Simulation summary

r²SCAN+rVV10 gives AlTiS3 [C2/m] an atomic volume of 18.1 A^3/atom. a fit to the RPA's screening (on r²SCAN's bands) gives post-aragonite SrCO3 [Pmmn] a range-separation parameter μ of 1.49 Å⁻¹. r²SCAN+rVV10 gives the As4Te4(20-1) surface [P21/c] a surface energy of 0.22 J/m2. DFT-r2SCAN gives Ni2CuSi2 [R-3m] a crystal density of 7.04 g/cm^3, a decomposition energy ΔEd (compound minus competing phases) of 209 meV per atom, a cohesive energy per atom of 4.68 eV/atom and a D(EF) of 0.24 per eV per atom. DFT-HSE06 gives AgMo2AsS3 [Pm] a calculated minimum vertical gap between the valence and conduction bands of 1.43 eV. DFT-HSE06 predicts that BiICl2 [Cmcm] has a calculated energy band gap of 2.96 eV. DFT-HSE06 predicts that Na2MgSc2Te5 [P3m1] has a calculated energy band gap of 1.59 eV. DFT-r2SCAN gives V2BeP [P21/m] a calculated energy band gap of 0.00 eV. DFT-r2SCAN predicts that FeIn2Te4 [Pmn21] has a formation energy from the elements of -0.30 eV/atom. AFQMC on the volume (with the RPA's size correction and r²SCAN+rVV10's curve) predicts that Fr2Te [P63/mmc] has an auxiliary-field QMC bulk modulus B of 14 GPa and an AFQMC equilibrium volume of 49.28 A^3/atom. DFT-r2SCAN predicts that FeIr4Al3 [P4/mmm] has an atomic volume of 13.4 A^3/atom. DFT-r2SCAN gives Cu [Fm-3m] a modulus of rigidity of 58 GPa and a tensile modulus of 154 GPa. Experimentally, it has a shear modulus of 46 GPa (298 K, annealed) and a Young's modulus of 124 GPa (wire). r²SCAN+rVV10 predicts that Ga3Te2 [P-3m1] has a crystal density of 5.47 g/cm^3, a decomposition energy ΔEd (compound minus competing phases) of 22 meV per atom, a cohesive energy per atom of 3.13 eV/atom and a D(EF) of 0.08 per eV per atom. r²SCAN+U predicts that perovskite-type CdVO3 has an atomic volume of 10.7 A^3/atom. r²SCAN+U+rVV10 gives CoSbF6 [R-3] a magnetization M of 0.00 Bohr magnetons per atom. r²SCAN+U predicts that CuZn3Fe8O16 [P-4m2] has a magnetization M of 0.00 Bohr magnetons per atom. DFT-r2SCAN predicts that Ba2ScCrN4 [P-1] has an atomic volume of 17.4 A^3/atom. r²SCAN+rVV10 predicts that Zn3MoO6 [Pna21] has a formation energy from the elements of -1.83 eV/atom. r²SCANh gives Li2PtS3 [P-31m] a calculated energy band gap of 1.68 eV. PBEsol+DMFT at 600 K with a fixed double counting, paramagnetic gives CrTa7Nb8S8 [P4mm] (double counting: fixed, bands: pbesol, kelvin: 600) a DMFT gap in the paramagnetic phase of 0.0 eV, a DMFT mass enhancement 1/Z of 1.09, a γ per formula unit (DMFT) of 46.2 mJ/(mol K²), a long-time local moment from DMFT of 0.29 μB and an equal-time local moment from DMFT of 1.95 μB. r²SCAN+U gives BaMnTaO5 [Pbam] an atomic volume of 14.5 A^3/atom. PBEsol+DMFT at 600 K with a fixed double counting, paramagnetic gives Sc3NbFe6Al2 [P3m1] (double counting: fixed, bands: pbesol, kelvin: 600) a DMFT gap in the paramagnetic phase of 0.0 eV, a DMFT mass enhancement 1/Z of 2.70, a γ per formula unit (DMFT) of 220.5 mJ/(mol K²), a largest screened local moment along one axis from paramagnetic DMFT of 1.10 μB and a largest DMFT instantaneous on-site magnetic moment (z component) of 2.07 μB. r²SCAN+rVV10 gives Sc2GeSe5 [P21/c] a formation energy from the elements of -1.28 eV/atom. DFT-r2SCAN gives LaGa3O6 [Pna21] a calculated energy band gap of 3.05 eV.